GGA-PBEsol run on Ni2HfSi2 (P4/nmm, no. 129), (100) surface plane, 3.7 Å thick finished: surface energy per unit area = 2.13 J m-2
HSE06 hybrid DFT run on Ca6S5 (C2/m, no. 12) finished: closest atom–atom distance = 2.841 Å
DFT-LDA run on ZrMg14Ca (P4/mmm, no. 123), neutral magnesium monovacancy (VMg) (site 1 of 5), 32-atom supercell, elemental reference states (remark: doubtful: it includes the strain energy of another functional's geometry) finished: formation energy = 1.09 eV
MS-B86bl run on tungsten diarsenide (WAs2) (Cmc2_1, no. 36) (remark: doubtful: it includes the strain energy of another functional's geometry) finished: formation enthalpy = -0.02 eV atom⁻¹
PET-MAD-S 1.6 (machine-learned potential) run on Pd4Hf3Si4 (Immm, no. 71) finished: formation enthalpy = -0.85 eV atom⁻¹
GGA-PBEsol run on Zr7LaSi4 (Immm, no. 71), dopants on nearby sites finished: electronic density of states near the Fermi level (within about 0.4 eV) = 0.767 states/eV per atom, E_int of the pair (< 0 for attraction) = -0.166 eV
HSE06 hybrid DFT run on Cu4Ag5 (P-3m1, no. 164), neutral silver monovacancy (VAg) (site 3 of 3), 36-atom supercell finished: electronic density of states near the Fermi level (within about 0.4 eV) = 0.236 states/eV per atom
HSE06 hybrid DFT run on indium disilicate (In2Si2O7) (C2/m, no. 12), rhodium-for-indium substitution (RhIn), substitution level 1/8 finished: substitution energy E_sub = 2.78 eV
HSEsol run on SnHfSe4 (P2_1/m, no. 11) finished: computed smallest direct gap = 1.632 eV
HSE06 hybrid DFT run on CaSc2Zr3N6 (P-1), neutral H interstitial, 36-atom cell finished: electronic density of states near the Fermi level (within about 0.4 eV) = 0.151 states/eV per atom
r²SCAN+rVV10 run on inverse spinel nickel ferrite (Imma, no. 74), cobalt-for-nickel substitution (CoNi), substitution level 1/4 finished: total magnetic moment per cell = 45 μ_B, max. atomic spin moment m_s = 4.000 μ_B
PET-OMat-S (machine-learned potential) run on Pt3Co4 (I4/mmm, no. 139) finished: mean atomic volume = 13.1 Å³ per atom
GGA-PBEsol run on NiGeO3 (R-3, no. 148), (11-20) surface plane, 4.9 Å thick finished: max. atomic spin moment m_s = 1.523 μ_B
GGA-PBEsol run on ZrSc3 (P6_3/mmc, no. 194) finished: mean atomic volume = 23.1 Å³ per atom
rev-vdW-DF2 run on NbZrTe4 (C2/m, no. 12), isolated sheet, number of layers: 2 finished: work function φ = 4.73 eV
r2SCAN meta-GGA run on Cu3NiLa3 (C2/m, no. 12), (100) surface plane, 10.0 Å thick finished: surface energy per unit area = 1.11 J m-2
DFT-LDA run on SnPd4Ca2Si3 (P-4m2, no. 115), germanium-for-silicon substitution (GeSi) (5-fold site), substitution level 1/12 (remark: doubtful: it includes the strain energy of another functional's geometry) finished: substitution energy E_sub = 0.27 eV
GGA-PBEsol run on AgNbZr2 (P4/mmm, no. 123) finished: elastic tensor component C13 = 99.84 GPa, elastic tensor component C33 = 130.4 GPa, elastic tensor component C44 = 60.04 GPa, Voigt-Reuss-Hill Poisson ratio ν_VRH = 0.371, polycrystalline longitudinal sound velocity = 4.496 km/s, polycrystalline shear wave velocity = 2.037 km/s
r²SCAN50 run on Li2CoGeS4 (Pc) finished: computed maximum bandgap in the neighbourhood of the Fermi energy = 6.083 eV, computed E_LUMO − E_HOMO = 6.083 eV, max. atomic spin moment m_s = 2.747 μ_B
GGA-PBEsol run on D022 Pd3Nb (I4/mmm, no. 139), cadmium-for-palladium substitution (CdPd) (site 1 of 2), substitution level 1/27 finished: electronic density of states near the Fermi level (within about 0.4 eV) = 0.511 states/eV per atom
r2SCAN meta-GGA run on ZrScSi (P4/nmm, no. 129), (100) surface plane, 16.0 Å thick finished: average nearest-neighbor distance ⟨d_NN⟩ = 2.789 Å, distance between the top and bottom atomic planes of the slab = 14.40 Å, closest atom–atom distance = 2.716 Å
HSE06 hybrid DFT run on Heusler InPd2Zr finished: electronic density of states near the Fermi level (within about 0.2 eV) = 0.537 states/eV per atom, average v_F = 4.895 10⁵ m/s
HSE06 hybrid DFT run on Al2Cu4HfSr (P-6m2, no. 187), neutral strontium monovacancy (VSr), 32-atom supercell, elemental reference states (remark: doubtful: it includes the strain energy of another functional's geometry) finished: formation energy = 2.45 eV
r2SCAN meta-GGA run on hexagonal BaTiO3 (P63/mmc), S substituting for O (site 1 of 2), 1 in 18 finished: lattice parameter a = 5.786 Å, c-axis length = 14.22 Å, ⟨d_NN⟩ (dopant site, 2-fold coordination) = 2.502 Å, volume change per atom = 4.133 %
r2SCAN meta-GGA run on ScLa3O (R-3m, no. 166), sulfur-for-oxygen substitution (SO), substitution level 1/7 finished: lattice parameter a = 7.344 Å, c-axis length = 9.001 Å, ⟨d_NN⟩ (dopant site, 6-fold coordination) = 2.799 Å, volume change per atom = 3.878 %
DFT-LDA run on pyrite-type SiN2, (110) surface plane, 9.4 Å thick finished: electron affinity (EA) = 5.14 eV
GAM run on ordered Ca4Sb2.5P0.5 (I-4, no. 82) finished: electronic density of states near the Fermi level (within about 0.4 eV) = 0.586 states/eV per atom
PET-OMAD-S (machine-learned potential) run on InCaClBr2 (Cmcm, no. 63) finished: incompressibility = 23 GPa
TASK run on CsCdInP2 (C2/m) finished: hole conductivity effective mass (directional harmonic mean) = 0.838 m_0
PET-OMAD-S (machine-learned potential) run on SnGaHf4N2 (P-6m2, no. 187) finished: lowest zone-center optical phonon frequency (negative if imaginary) = 51.62 1/cm
HSE06 hybrid DFT run on Y5ZrSb6 (C2/m), neutral Y vacancy (site 1 of 3), 36-atom cell finished: electronic density of states near the Fermi level (within about 0.4 eV) = 0.159 states/eV per atom
HSE06 hybrid DFT run on Nb4Ta4AsP7 (Cm, no. 8), hafnium-for-tantalum substitution (HfTa) (site 2 of 4), substitution level 1/8 finished: electronic density of states near the Fermi level (within about 0.4 eV) = 0.182 states/eV per atom